PbCsBr₂Cl (space group P4/mmm, #123) / WC (remark: doubtful: it includes the strain energy of another functional's geometry) / energy of mixing from CsPbBr3 and CsPbCl3 in the Pm-3m structure 1.169 meV/atom
ZnMgSe₂ (space group P6₃mc, #186), neutral point defect Vac_Se (next to 1 Mg and 3 Zn), 32-site supercell / PBE / computed widest gap near the Fermi level 1.230 eV / computed gap between filled and empty levels 1.230 eV
fluorite-type nickel disilicide / RPBE (remark: doubtful: it includes the strain energy of another functional's geometry) / formation energy -0.29 eV per atom; vs lab value: formation enthalpy = -94.5 kJ/mol, or -0.326 eV/atom (298 K)
Bi₂AgS₃Br (space group P2₁/m, #11), (010)-oriented surface, film 6.0 angstroms in thickness / HSE06@PBE / computed smallest direct gap 1.937 eV
NiCoZrSi₂ (space group I4̄m2, #119) / PBEsol / lattice constant a 3.710 Å / lattice constant c 9.666 Å
B2 RuSc (space group Pm3̄m, #221), (110)-oriented surface, film 11.2 angstroms in thickness / PBE / work function 4.05 eV
CuCo (space group R3̄m, #166), (112̄0)-oriented surface, film 5.0 angstroms in thickness / PBE / density of states within about 0.2 eV of the Fermi level 1.033 states/eV per atom / spin polarisation near the Fermi level -60.59 % / largest spin moment on one atom 1.870 μB
Al₂Ga₂InSb₅ (space group R3m, #160) / PET-OMAD-S (machine-learned potential) / shear modulus (Hill average) 25.28 GPa / Young's modulus (Hill average) 64.44 GPa / elastic constant C11 86.58 GPa / elastic constant C12 30.59 GPa / elastic constant C13 25.46 GPa / elastic constant C33 92.65 GPa